GGA-PBE gives Cu2InAlS4 [I-4] (-1% biaxial strain in the (001) plane) a strain normal to the (001) plane of 1.241 %. GGA-PBEsol predicts that C2 Mo1 Si1 [P-4m2] (+3% biaxial strain in the (001) plane) has a strain normal to the (001) plane of -2.940 %. GGA-PBE predicts that As2 Ba1 Co1 Cu1 [I-4m2] (-2% biaxial strain in the (001) plane) has a strain normal to the (001) plane of 2.911 %. GGA-PBE predicts that ZrNbCN [P4mm] (+1.5% biaxial strain in the (001) plane) has a strain normal to the (001) plane of -0.498 %. GGA-PBE predicts that H2 Hf2 Pd1 [I4/mmm] (+1.5% biaxial strain in the (001) plane) has a strain normal to the (001) plane of -2.096 %. GGA-PBE predicts that Ge3 Si2 Sn1 [I-4m2] (-1.5% biaxial strain in the (001) plane) has a strain normal to the (001) plane of 1.100 %. r²SCAN predicts that Pb3 S1 Se2 [C2/m] (+2.4% biaxial strain in the (001) plane) (remark: doubtful) has a strain normal to the (001) plane of -2.474 %. GGA-PBE gives ordered Ga0.2Al0.8P [I-4m2] (+1% biaxial strain in the (001) plane) a strain normal to the (001) plane of -0.962 %. GGA-PBEsol predicts that Co2 Fe3 Ni1 [P4/mmm] (-1.2% biaxial strain in the (001) plane) has a strain normal to the (001) plane of 2.055 %. GGA-PBEsol predicts that Nb1 O6 Sr2 Ti1 [P4/mmm] (+0.5% biaxial strain in the (001) plane) has a strain normal to the (001) plane of -0.260 %. GGA-PBEsol predicts that K2Ag2SeTe [P4mm] (-1% biaxial strain in the (001) plane) has a strain normal to the (001) plane of 0.981 %. GGA-PBE predicts that anti-Ruddlesden-Popper Sr4P2O (+4.5% biaxial strain in the (001) plane) has a strain normal to the (001) plane of -2.186 %. GGA-PBE gives Nb3 Ru4 Ti1 [P4/mmm] (-3.6% biaxial strain in the (001) plane) a strain normal to the (001) plane of 7.094 %. r²SCAN predicts that In1 Sn1 Te2 [P4/mmm] (+0.5% biaxial strain in the (001) plane) has a strain normal to the (001) plane of -0.218 %. GGA-PBE predicts that HfZr2NbO8 [P-4m2] (-0.75% biaxial strain in the (001) plane) has a strain normal to the (001) plane of 0.370 %. GGA-PBEsol predicts that Fe2NiB [I-4] (+1% biaxial strain in the (001) plane) has a strain normal to the (001) plane of -0.664 %. GGA-PBEsol predicts that Al1 Zr2 [I4/mcm] (+0.8% biaxial strain in the (001) plane) has a strain normal to the (001) plane of -1.057 %. GGA-PBEsol predicts that O6 Pb2 Ti1 Zr1 [I4mm] (+1.5% biaxial strain in the (001) plane) has a strain normal to the (001) plane of -1.705 %. GGA-PBE gives T-La2CuO4 [I4/mmm] (+2% biaxial strain in the (001) plane) a strain normal to the (001) plane of -1.630 %. GGA-PBEsol predicts that chalcopyrite AgGaSe2 [I-42d] (-2.4% biaxial strain in the (001) plane) has a strain normal to the (001) plane of 3.468 %. GGA-PBEsol predicts that Ag1 Nb1 [P4/mmm] (+1.5% biaxial strain in the (001) plane) has a strain normal to the (001) plane of -1.981 %. r²SCAN predicts that Ir1 La1 Si3 [I4mm] (-3% biaxial strain in the (001) plane) has a strain normal to the (001) plane of 2.154 %. GGA-PBEsol gives In1 Te1 [I4/mcm] (+3% biaxial strain in the (001) plane) a strain normal to the (001) plane of -1.523 %. GGA-PBEsol gives BaSr2Nb3O9 [P4/mmm] (-2.25% biaxial strain in the (001) plane) a strain normal to the (001) plane of 1.438 %.